First-principles data

When Zn2SiO4-III (space group Pnma) is calculated with r2SCAN, the ion-clamped dielectric constant (r²SCAN) is 3.01. We ran r2SCAN on YBiGaAlO6 (space group P21) and found that its ion-clamped dielectric constant (r²SCAN) is 4.87. We ran r2SCAN on As2SeS2 (space group P2_1/c) and found that its ion-clamped dielectric constant (r²SCAN) is 7.69. When MgZnSiO4 (space group Pnma) is calculated with r2SCAN, the ion-clamped dielectric constant (r²SCAN) is 3.04. When Cu2Al2Te3Se (space group Fmm2) is calculated with r2SCAN, the ion-clamped dielectric constant (r²SCAN) is 8.18. When Sb2S5 (space group P21) is calculated with r2SCAN, the ion-clamped dielectric constant (r²SCAN) is 6.16. When GaAlO3 (space group I-4m2) is calculated with r2SCAN, the ion-clamped dielectric constant (r²SCAN) is 3.43. When Ba2AlTaO6 (space group Fm-3m) is calculated with r2SCAN, the ion-clamped dielectric constant (r²SCAN) is 4.31. When ZnAl2SiAs4 (space group I-4) is calculated with r2SCAN, the ion-clamped dielectric constant (r²SCAN) is 9.40. We ran r2SCAN on vanadium trifluoride oxide (VOF3) (space group R-3) and found that its ion-clamped dielectric constant (r²SCAN) is 2.26. When Ca2PbS3 (space group P-3m1) is calculated with r2SCAN, the ion-clamped dielectric constant (r²SCAN) is 6.40. When LiCdInP2 (space group P-4m2) is calculated with r2SCAN, the ion-clamped dielectric constant (r²SCAN) is 10.26. We ran r2SCAN on orthorhombic zinc germanium dinitride and found that its ion-clamped dielectric constant (r²SCAN) is 5.49. We ran r2SCAN on CdZnSi2As4 (space group I-4) and found that its ion-clamped dielectric constant (r²SCAN) is 11.29. When β-lithium aluminium oxide is calculated with r2SCAN, the ion-clamped dielectric constant (r²SCAN) is 2.66. When Ba2Sc2O5 (space group P4/mmm) is calculated with r2SCAN, the ion-clamped dielectric constant (r²SCAN) is 4.14. We ran r2SCAN on MgGa2GeN4 (space group Pmn2_1) and found that its ion-clamped dielectric constant (r²SCAN) is 5.04. When Mg2Hf(CN2)N2 (space group P-3m1) is calculated with r2SCAN, the ion-clamped dielectric constant (r²SCAN) is 5.21. When NaVCl6 (space group C2/c) is calculated with r2SCAN, the ion-clamped dielectric constant (r²SCAN) is 5.91. When LiAl2F7 (space group C2/c) is calculated with r2SCAN, the ion-clamped dielectric constant (r²SCAN) is 1.97. We ran r2SCAN on HfSnO4 (space group Pc) and found that its ion-clamped dielectric constant (r²SCAN) is 4.39. When SrThP2 (space group R-3m) is calculated with r2SCAN, the ion-clamped dielectric constant (r²SCAN) is 10.67. We ran r2SCAN on MgBe25Te26 (space group P3) and found that its ion-clamped dielectric constant (r²SCAN) is 6.77. We ran r2SCAN on BaGe2B6 (space group R3m) and found that its ion-clamped dielectric constant (r²SCAN) is 8.26. When Li2SrPbV2O8 (space group Pc) is calculated with r2SCAN, the ion-clamped dielectric constant (r²SCAN) is 3.65. When Cs2GeICl3 (space group Pnma) is calculated with r2SCAN, the ion-clamped dielectric constant (r²SCAN) is 3.37. We ran r2SCAN on scandium orthotantalate (ScTaO4) (space group I-4m2) and found that its ion-clamped dielectric constant (r²SCAN) is 4.36. In experiments on Sc2O3 (Ia-3), the electronic permittivity is 4 (square of refractive index). We ran r2SCAN on scandium sesquioxide (Sc2O3) (space group Pna2_1) and found that its ion-clamped dielectric constant (r²SCAN) is 4.19. When Cs2SiTe3 (space group C2/m) is calculated with r2SCAN, the ion-clamped dielectric constant (r²SCAN) is 4.45. When Na2Sn2S3 (space group Cm) is calculated with r2SCAN, the ion-clamped dielectric constant (r²SCAN) is 6.08. When BeAl2Se4 (space group P-42m) is calculated with r2SCAN, the ion-clamped dielectric constant (r²SCAN) is 5.62. When MgHgAuAlO4 (space group P2/m) is calculated with r2SCAN, the ion-clamped dielectric constant (r²SCAN) is 6.59.